Simulation summary

A Cl atom (bonded to 3 Ru of the surface) of reacted HCl (split into Cl (on Ru) and H (on Ru)) on Ru(0001), with a quarter layer of O in hcp hollows (2×2) (coverage 0.99 per nm²) was studied in PBEsol ΔSCF on r2SCAN+rVV10 geometries (remark: not checked against measurements; other products may be lower), where its ΔBE(Cl 2p3/2) vs. Cl bonded to H in HCl(g) (adsorbate-free surface work function Φ added) equals -3.43 eV. A Cl atom (in Cl5Si2; bonded to Si; one of 5 alike) of reacted Si2Cl6 (split into Cl5Si2 (on Co) and Cl (on Co and Si)) on clean Si-Co-Si trilayer-terminated CoSi2(111) (adsorption density 0.91 nm⁻²) was studied in RPBE ΔSCF on r2SCAN+rVV10 geometries (remark: not checked against measurements; other products may be lower; a charge-transfer final state, so the main line may lie higher), where its ΔBE(Cl 2p3/2) vs. Cl bonded to Si in Si2Cl6(g) (adsorbate-free surface work function Φ added) equals -2.16 eV. Within r2SCAN ΔSCF on r2SCAN+rVV10 geometries, a Cl atom (bonded to Si of the surface) of reacted SnCl4 (split into Cl3Sn (on Si) and Cl (on Si)) on Si(100)-(2×1), with one H on each dimer atom (coverage 0.85 per nm²) (remark: not checked against measurements; other products may be lower) is found to have a Cl 2p3/2 core-level shift with respect to Sn-bound Cl in gaseous SnCl4 of -2.46 eV, a Cl 2p3/2 binding-energy shift excluding final-state relaxation, relative to Cl bound to Sn in gaseous SnCl4 of -0.85 eV and a final-state relaxation contribution to the Cl 2p3/2 chemical shift from chlorine bonded to tin in the free SnCl4 molecule of -1.61 eV. A Cl atom (in Cl3OW; bonded to W, and to Ir of the surface; Cl-W 2.48 Å, Cl-surface Ir 2.43 Å) of reacted WOCl4 (split into Cl3OW (on Ir) and Cl (on Ir)) on bare Ir(111) slab (adsorption density 0.98 nm⁻²) was studied in PBEsol ΔSCF on r2SCAN+rVV10 geometries (remark: not checked against measurements; other products may be lower), where its ΔBE(Cl 2p3/2) vs. Cl bonded to W in WOCl4(g) (adsorbate-free surface work function Φ added) equals -1.83 eV. A Cl atom (bonded to Si of the surface) of reacted BCl3 (split into CH3BCl2 (with CH3 from the slab, with no bond to the surface) and Cl (on Si)) on α-cristobalite SiO2(101) surface with 2.4 OSi(CH3)3 and 2.4 OH groups per nm² (adsorption density 0.61 nm⁻²) was studied in HSE06 ΔSCF on r2SCAN+rVV10 geometries (remark: not checked against measurements; one of several forms of this termination; other products may be lower), where its Cl 2p3/2 core-level shift with respect to B-bound Cl in gaseous BCl3 equals -2.48 eV. Within RPBE ΔSCF on r2SCAN+rVV10 geometries, a Cl atom (in Cl4Ta; bonded to Ta; one of 2 alike) of reacted TaCl5 (split into Cl4Ta (on Al and Ru) and Cl (on Al and Ru)) on clean RuAl(110) (adsorption density 1.00 nm⁻²) (remark: not checked against measurements; other products may be lower) is found to have a Cl 2p3/2 binding energy plus the adsorbate-free surface's work function, minus the mean 2p3/2 binding energy of the inequivalent Cl atoms bonded to Ta in gaseous TaCl5 of -2.63 eV. Within PBEsol ΔSCF on r2SCAN+rVV10 geometries, a Cl atom (bonded to Hf of the surface) of reacted HCl (split into Cl (on Hf) and H (on O)) on a-HfO2 with OH coverage of 6.7 nm⁻² (adsorption density 0.84 nm⁻²) (remark: not checked against measurements; one small patch, and a learned potential made the glass; other products may be lower) is found to have a Cl 2p3/2 core-level shift with respect to H-bound Cl in gaseous HCl of -4.38 eV. Within PBEsol ΔSCF on r2SCAN+rVV10 geometries, a Cl atom (in Cl2HSi; bonded to Si; one of 2 alike) of reacted SiHCl3 (split into Cl2HSi (on O) and Cl (on Mo)) on O-covered Mo(110) (0.50 ML, threefold sites, 2×1) (adsorption density 0.89 nm⁻²) (remark: not checked against measurements; other products may be lower) is found to have a ΔBE(Cl 2p3/2) vs. Cl bonded to Si in SiHCl3(g) (adsorbate-free surface work function Φ added) of -1.26 eV. A Cl atom (bonded to Sn of the surface) of the adsorbed product of the step HfCl4 → HfCl3* + Cl* on bare (110) surface of rutile SnO2 (adsorption density 0.78 nm⁻²) was studied in r2SCAN ΔSCF on r2SCAN+rVV10 geometries (remark: not checked against measurements; the product may have lower forms), where its Cl 2p3/2 core-level shift with respect to Hf-bound Cl in gaseous HfCl4 equals -1.93 eV, its Cl 2p3/2 binding-energy shift excluding final-state relaxation, relative to Cl bound to Hf in gaseous HfCl4 equals -0.66 eV and its final-state relaxation contribution to the Cl 2p3/2 chemical shift from chlorine bonded to hafnium in the free HfCl4 molecule equals -1.27 eV. A Cl atom (in C2H6ClSi; bonded to Si, and to Rh of the surface) of reacted SiMe2Cl2 (split into C2H6ClSi (on Rh) and Cl (on Rh)) on bare Rh(111) (coverage 1.01 per nm²) was studied in PBEsol ΔSCF on r2SCAN+rVV10 geometries (remark: not checked against measurements; other products may be lower), where its core-level Cl 2p3/2 binding-energy shift (relative to Cl bonded to Si in gaseous SiMe2Cl2, after adding the adsorbate-free surface's work function) equals -1.73 eV. A Cl atom (bonded to Si of the surface; one of 2 alike) of reacted SnCl4 (split into Cl2Sn (on Ni and Si) and 2 × Cl (on Si)) on bare, unpassivated NiSi(010) (space group No. 62, Pnma setting, b shortest) (adsorption density 0.89 nm⁻²) was studied in PBEsol ΔSCF on r2SCAN+rVV10 geometries (remark: not checked against measurements; the thin slab distorts; the surface is metastable, as it has a lower form; other products may be lower), where its ΔBE(Cl 2p3/2) vs. Cl bonded to Sn in SnCl4(g) (adsorbate-free surface work function Φ added) equals -2.77 eV. Within HSE06 ΔSCF on r2SCAN+rVV10 geometries, a Cl atom (bonded to B, and to Al of the surface; Cl-B 2.08 Å, Cl-surface Al 2.25 Å) of intact adsorbed BCl3 on amorphous Al2O3 surface with F at an areal density of 7.2 atoms/nm² (adsorption density 0.90 nm⁻²) (remark: not checked against measurements; one small patch, and a learned potential made the glass; the surface is metastable, as it has a lower form; partly dissociated, with a bond stretched by over 18%; at best metastable, as a reacted form is lower; a bond of the surface opens) is found to have a Cl 2p3/2 core-level shift with respect to B-bound Cl in gaseous BCl3 of -0.68 eV.